DFT results

Task: estimate the RPBE//rev-vdW-DF2 result for the reaction MoCp(CO)2(NO)* → Mo(CO)2(NO)* + (Cp)* on Mo(111) (remark: an adsorbate's ring lies on the surface, and has nearly left its metal; it probably has a faster way to split).
Answer: activation energy from the adsorbed reactant 0.65 eV

Task: estimate the RPBE//rev-vdW-DF2 result for the reaction Rh(acac)(CO)2* → Rh(acac)(CO)* + CO* on Rh(211) precovered with 7.3 CO per nm² (1.78 nm² cell, acac: acetylacetonate) (remark: the reactant is unbound in this method, so this means little).
Answer: activation energy from the adsorbed reactant 0.07 eV

Task: estimate the optB88-vdW//rev-vdW-DF2 result for ligand loss from adsorbed Ti(N(CH3)2)4 to adsorbed Ti(N(CH3)2)3 plus adsorbed N(CH3)2 on the Si/Ti-terminated (0001) surface of Ti5Si3 (remark: the same calculation in rev-vdW-DF2 missed its lab check; the program warned about an electronic state).
Answer: activation energy from the adsorbed reactant 0.78 eV and transition-state energy referenced to the vapor-phase reactant -2.60 eV

Task: estimate the optB88-vdW//rev-vdW-DF2 result for scission of surface-bound Zn(C2H5)2 into surface-bound Zn(C2H5) and C2H5 on Ru(0001) predosed with O to 9.8 atoms/nm² (supercell area of 1.02 nm²) (remark: the same calculation in rev-vdW-DF2 missed its lab check on clean surfaces' barriers; it may split as it lands).
Answer: activation energy from the adsorbed reactant 0.05 eV

Q: What does RPBE//rev-vdW-DF2 give for the reaction SiF3* → SiF2* + F* on Si-terminated ZrSi2(021) (axes c < a < b) (remark: the barrier may be too low, as DFT didn't follow the whole path)?
A: The activation energy from the adsorbed reactant is 1.08 eV.

Q: What does rev-vdW-DF2 give for the reaction AlH3(N(CH3)3)* → AlH2(N(CH3)3)* + H* on Al/Rh-terminated RhAl(110) precovered with 15.8 Al per nm² (supercell area of 1.01 nm²) (remark: this method missed its lab check on clean surfaces' barriers; the surface itself rearranges; an adsorbed state may be short-lived; the barrier may be too high, as the path starts above the reactants' lowest state)?
A: The activation energy from the adsorbed reactant is 0.61 eV.

Q: What does rev-vdW-DF2 give for the reaction MoH2Cp2* → MoH2(cyclo[CCHCHCHCH])(Cp)* + H* on Si-terminated tetragonal MoSi2(112) precovered with 7.3 H per nm² (supercell area of 1.65 nm²) (remark: this method missed its lab check on clean surfaces' barriers; the surface itself rearranges)?
A: The activation energy from the adsorbed reactant is 1.10 eV.

Task: estimate the r2SCAN+rVV10//rev-vdW-DF2 result for the elementary step SiH3N(CH3)2* → SiH2N(CH3)2* + H* on tetragonal WSi2(112) (Si termination) with CH3 pre-adsorbed at 4.8 per nm² (supercell area of 1.24 nm²) (remark: the same calculation in rev-vdW-DF2 missed its lab check on clean surfaces' barriers; the surface itself rearranges).
Answer: activation energy from the adsorbed reactant 1.35 eV and transition-state energy referenced to the vapor-phase reactant 1.01 eV

Q: What does optB88-vdW//rev-vdW-DF2 give for the reaction Al(CH2CHCH2)Cl2* → AlCl2* + CH2CHCH2* on Al-terminated Ni2Al3(10-11) (remark: the same calculation in rev-vdW-DF2 missed its lab check)?
A: The activation energy from the adsorbed reactant is 0.46 eV and the transition-state energy referenced to the vapor-phase reactant is -2.40 eV.

Task: estimate the RPBE//rev-vdW-DF2 result for cleavage of hydrogen from surface-bound NH3, with NH2 and H both staying adsorbed, on NiAl(100) terminated by aluminum.
Answer: activation energy from the adsorbed reactant 0.90 eV and transition-state energy referenced to the vapor-phase reactant -0.01 eV

Task: estimate the r2SCAN+rVV10//rev-vdW-DF2 result for the reaction CH3CH(CH3)NH2* → CH3CH(CH3)NH* + H* on Ni/Si-terminated NiSi(010) (axes b < a < c) (remark: the same calculation in rev-vdW-DF2 missed its lab check).
Answer: activation energy from the adsorbed reactant 0.70 eV and transition-state energy referenced to the vapor-phase reactant -1.07 eV

Task: estimate the rev-vdW-DF2 result for the reaction cyclo[CCHCHCHCH]* → cyclo[CCCHCHCH]* + H* on Al/Cu-terminated θ-CuAl2(101) (remark: this method missed its lab check).
Answer: activation energy from the adsorbed reactant 1.39 eV